Within DFT (r2SCAN), Ti$_{2}$Sn$_{3}$ (space group Cmce, orthorhombic) (remark: metallic, and in good metals electrons carry most of the heat) is found to have a Pugh's ratio B/G of 1.84, a longitudinal elastic wave velocity (v$_{l}$) of 4.79 km/s, a transverse elastic wave velocity v$_{t}$ of 2.69 km/s, a mean sound speed of 2.99 km/s, a Debye temperature of 323 K and a minimum lattice thermal conductivity of 0.74 W m⁻¹ K⁻¹.

Within DFT (r2SCAN), Ni$_{3}$Cu$_{2}$Ga (space group Cmmm, orthorhombic) (remark: metallic, and in good metals electrons carry most of the heat) is found to have a Pugh's ratio B/G of 2.93, a longitudinal elastic wave velocity (v$_{l}$) of 5.48 km/s, a transverse elastic wave velocity v$_{t}$ of 2.66 km/s, a mean sound speed of 2.98 km/s, a Debye temperature of 397 K and a minimum lattice thermal conductivity of 1.2 W m⁻¹ K⁻¹.

CrRuIrGa (space group F$\bar{4}$3m, cubic) was studied in DFT (r2SCAN), where its Pugh's ratio B/G equals 1.73, its longitudinal elastic wave velocity (v$_{l}$) equals 5.90 km/s, its transverse elastic wave velocity v$_{t}$ equals 3.37 km/s, its mean sound speed equals 3.75 km/s, its Debye temperature equals 469 K and its minimum lattice thermal conductivity equals 1.2 W m⁻¹ K⁻¹.

Pd$_{4}$Au$_{5}$Ga (space group C2/m, monoclinic) was studied in DFT (r2SCAN) (remark: metallic, and in good metals electrons carry most of the heat), where its Pugh's ratio B/G equals 4.05, its longitudinal elastic wave velocity (v$_{l}$) equals 3.74 km/s, its transverse elastic wave velocity v$_{t}$ equals 1.61 km/s, its mean sound speed equals 1.82 km/s, its Debye temperature equals 214 K and its minimum lattice thermal conductivity equals 0.61 W m⁻¹ K⁻¹.

Within DFT (r2SCAN), SrPd2AsP (space group I4/mmm) (remark: metallic, and in good metals electrons carry most of the heat) is found to have a Pugh's ratio B/G of 2.67, a longitudinal elastic wave velocity (v$_{l}$) of 4.54 km/s, a transverse elastic wave velocity v$_{t}$ of 2.27 km/s, a mean sound speed of 2.54 km/s, a Debye temperature of 283 K and a minimum lattice thermal conductivity of 0.70 W m⁻¹ K⁻¹.

Within DFT (r2SCAN), Sc6SbTe2 (space group Pnma) (remark: metallic, and in good metals electrons carry most of the heat) is found to have a Pugh's ratio B/G of 1.64, a longitudinal elastic wave velocity (v$_{l}$) of 5.15 km/s, a transverse elastic wave velocity v$_{t}$ of 2.99 km/s, a mean sound speed of 3.32 km/s, a Debye temperature of 343 K and a minimum lattice thermal conductivity of 0.75 W m⁻¹ K⁻¹.

Ca2AlSn2 (space group C2/m) was studied in DFT (r2SCAN) (remark: metallic, and in good metals electrons carry most of the heat), where its Pugh's ratio B/G equals 2.52, its longitudinal elastic wave velocity (v$_{l}$) equals 4.02 km/s, its transverse elastic wave velocity v$_{t}$ equals 2.05 km/s, its mean sound speed equals 2.30 km/s, its Debye temperature equals 227 K and its minimum lattice thermal conductivity equals 0.50 W m⁻¹ K⁻¹.

Within r2SCAN+rVV10, C$_{3}$H$_{5}$ClN$_{2}$O (space group P2$_{1}$/c, monoclinic) is found to have a Pugh's ratio B/G of 2.70, a longitudinal elastic wave velocity (v$_{l}$) of 4.01 km/s, a transverse elastic wave velocity v$_{t}$ of 1.99 km/s, a mean sound speed of 2.24 km/s, a Debye temperature of 308 K and a minimum lattice thermal conductivity of 0.95 W m⁻¹ K⁻¹.